DFT results

- Cu solutes at the symmetric Σ3 (111)[1-10] tilt boundary in bcc W, interstitial, 5.75 solute atoms per nm²: r2SCAN minimum Cu–W separation 2.37 Å, Bader charge qB of the Cu impurity -0.57 e, GB expansion along the plane normal, referenced to the clean GB 0.53 Å